Calculated properties

| Formula | Space group | Functional | Result |
|---|---|---|---|
| La3O4 | Pnma | r²SCAN | density 6.90 g/cm³; energy above competing phases 63 meV/atom; cohesive energy 6.75 eV/atom |
| SrMn₂Co₂Ga₂Ge₂ | P4mm, no. 99 | r²SCAN | density 6.78 g/cm³; energy above competing phases 118 meV/atom; cohesive energy 3.74 eV/atom; states at Fermi level 0.43 per eV per atom |
| Mg₂GeS₄ | Pnma, no. 62 | r²SCAN | density 2.87 g/cm³; energy above competing phases -38 meV/atom; cohesive energy 3.90 eV/atom |
| Bi₂ZnTiO₆ | R3, no. 146 | r2SCAN+D4 | density 8.26 g/cm³; energy above competing phases 28 meV/atom |
| Co₂NiAl₄ | P4/mmm, no. 123 | r²SCAN | density 5.21 g/cm³; energy above competing phases 64 meV/atom; cohesive energy 4.56 eV/atom; states at Fermi level 0.37 per eV per atom |
| AgC₂Sb | Immm, no. 71 | r2SCAN+rVV10 | density 6.29 g/cm³; energy above competing phases 312 meV/atom; cohesive energy 5.03 eV/atom; states at Fermi level 0.22 per eV per atom |
| Pd₃Sc₂S₆ | P6₃/mmc, no. 194 | rev-vdW-DF2 | density 4.14 g/cm³; energy above competing phases 182 meV/atom |
| Hf(CO3)2 | P-3 | r2SCAN+rVV10 | density 4.74 g/cm³; energy above competing phases 29 meV/atom; cohesive energy 6.54 eV/atom |
| MgCrSi | P4/nmm, no. 129 | PBEsol | density 3.75 g/cm³; energy above competing phases 181 meV/atom; states at Fermi level 0.56 per eV per atom |
| ZnRh2SnO6 | P-3m1 | r2SCAN+rVV10 | density 7.22 g/cm³; energy above competing phases 250 meV/atom; cohesive energy 4.55 eV/atom |
| Pt₁₆Si₁₅As | Pm, no. 6 | r²SCAN | density 12.31 g/cm³; energy above competing phases 39 meV/atom; cohesive energy 5.77 eV/atom; states at Fermi level 0.24 per eV per atom |
| Mg₃Sb₂As₄ | R-3m, no. 166 | r2SCAN+rVV10 | density 4.81 g/cm³; energy above competing phases 53 meV/atom; cohesive energy 2.98 eV/atom; states at Fermi level 0.16 per eV per atom |